DFT results

r2SCAN meta-GGA run on zircon-type gadolinium vanadate, Si substituting for O, substituted fraction x = 1/24 finished: net spin moment of the cell = 44 μB, largest spin moment on one atom = 6.938 μB
optB88-vdW run on AuAl (space group P63/mcm), (0001) surface, 9.5 Å film finished: computed band gap = 0.00 eV; vs measured: bulk AuAl (monoclinic B31, P21/m): band gap = 0 eV (metallic, no gap)